BEEF-vdW gives Ag1 Sn2 Ti6 (P-62m) a formation energy per atom of -0.06 eV/atom.

PBEsol gives Al1 Mn3 Sn2 (Cmmm) (remark: not the ground state) a lowest zone-center optical phonon frequency (negative if imaginary) of 109.8 1/cm.

r2SCAN predicts that Cd1 Hg1 Se2 (Cm) has an average volume per atom of 29.2 Å3/atom.

PBEsol gives Al2 B1 Rh6 (Fm-3m) a lowest zone-center optical phonon frequency (negative if imaginary) of 28.57 1/cm, a λ of 0.377 and an electron mean free path λ (300 K) of 5.188 nm.

rVV10 predicts that Hf2 Se3 Te3 Ti1 (P3m1) (+1.5% uniaxial strain along [11-20]) has an average volume per atom of 27.7 Å3/atom.

rigid-ion Morse (force field) gives Ca3Zn5O8 (P3m1) (remark: without LO-TO splitting) a highest-frequency Γ mode without LO–TO splitting of 702 1/cm.

r2SCAN gives Cd5HgS4Se2 (P-3m1) a theoretical E_gap of 0.00 eV.

PET-MAD-S 1.6 (machine-learned potential) gives Bi1 Ca1 In4 Sb1 (Cm) (remark: doubtful: it relaxed to a cell whose proportions differ from the given one's by over 8%) a formation energy per atom of -0.23 eV/atom.

HISS gives Ga1 Si1 Ti4 (I422) a theoretical E_gap of 0.00 eV.

r2SCAN predicts that Pd2 Sc1 Zn2 (C2/m) (on the lattice of Mg2ScPd2) has a near-Fermi-level density of states (DOS, window half-width ≈ 0.2 eV) of 0.487 states/eV per atom.

HSE03 predicts that Ba3 Ge1 O9 Sn2 (P-3m1) has an average volume per atom of 13.3 Å3/atom.

HSE06 gives Bi1 Ca1 Cd1 K2 Sb1 (I212121) a formation energy per atom of -0.69 eV/atom.